α-Al2O3 in R-3c, Cl on O's site next to a vacancy of O, in its lowest form at each charge | r2SCAN (remark: the supercell may bias an open shell's anisotropy; not checked against measurements) | lowest principal elastic dipole moment at charge 0 (positive sign: defect expands the lattice) 16.3 eV | P2 (q = 0), elastic dipole tensor eigenvalue with P1 ≤ P2 ≤ P3 (positive for expansion) 24.4 eV | largest principal value of the elastic dipole tensor in charge state 0 (positive for lattice expansion) 26.0 eV
beta-Ga2O3, Li in an interstitial position neighboring a C substitutional on O, lowest-energy configuration for each charge state | r2SCAN (remark: not checked against measurements) | lowest eigenvalue of the elastic dipole tensor in charge state +1, with the Fermi level at the VBM (positive for lattice expansion) -2.9 eV | middle eigenvalue of the elastic dipole tensor, charge state +1, EF at the valence band maximum (positive for lattice expansion) 14.4 eV | maximum principal elastic dipole, charge +1, EF − E_VBM = 0 (positive for expansion) 20.0 eV